melt-quenched amorphous Ge37Sb19Se44 was studied in r²SCAN+rVV10 (remark: a learned potential made the glass), where its harmonic phonon specific heat at 500 K equals 0.289 kJ/(kg K) and its harmonic phonon specific heat at 600 K equals 0.291 kJ/(kg K). Within r²SCAN+rVV10, amorphous Ge31As28Se41 (remark: a learned potential made the glass; its conductivities tend to be high) is found to have a k_min(300 K) in the Cahill-Pohl model of 0.34 W m⁻¹ K⁻¹, a Cahill–Pohl κ_min in the high-temperature limit of 0.34 W m⁻¹ K⁻¹, a longitudinal sound velocity vl of 2.67 km s⁻¹ and a transverse sound velocity vt of 1.47 km s⁻¹. melt-quenched amorphous 73.1GeO2·19.8Al2O3·7.2TiO2 was studied in r²SCAN with HSE06's shift (remark: a learned potential made the glass), where its theoretical E_Tauc equals 4.567 eV and its refractive index at a wavelength of 633 nm equals 1.724. Within r²SCAN+rVV10, melt-quenched amorphous 61SnO2·20ZnO·19HfO2 (remark: a learned potential made the glass) is found to have a harmonic phonon specific heat at 500 K of 0.422 kJ/(kg K) and a harmonic phonon specific heat at 600 K of 0.436 kJ/(kg K). a-Fe74W11B15 was studied in DFT-r2SCAN (remark: a learned potential made the glass), where its harmonic phonon specific heat at 100 K equals 0.189 kJ/(kg K), its harmonic phonon specific heat at 150 K equals 0.262 kJ/(kg K), its harmonic phonon specific heat at 200 K equals 0.303 kJ/(kg K), its harmonic phonon specific heat at 250 K equals 0.328 kJ/(kg K), its harmonic phonon specific heat at 300 K equals 0.345 kJ/(kg K) and its harmonic phonon specific heat at 400 K equals 0.363 kJ/(kg K). Within DFT-HSE06, Ta replacing Hf (Ta_Hf) in melt-quenched amorphous Hf16.67Si16.67O66.67 (remark: this method missed its lab check; a learned potential made the glass; only 3 of 6 sites gave a value; often inside a band) is found to have a site-to-site standard deviation of the vertical transition level (0 → -1) relative to the valence band maximum of 0.08 eV. melt-quenched amorphous 46Ga2O3·54SnO2 was studied in r²SCAN+rVV10 (remark: a learned potential made the glass), where its mass density ρm equals 5.850 g/cm3, its Young's modulus equals 121.099 GPa, its average coordination number of the cations equals 5.171, its average bond length equals 1.974 Å and its energy of formation from the elements equals -1.884 eV per atom. Within r²SCAN+rVV10, amorphous Zr35Ta28Nb27Ge10 oxide (remark: a learned potential made the glass) is found to have a ⟨Z*⟩ of Ge of 4.00 e, a ⟨Z*⟩ of Nb of 5.84 e, a ⟨Z*⟩ of O of -2.44 e, a ⟨Z*⟩ of Ta of 5.98 e and a ⟨Z*⟩ of Zr of 5.47 e.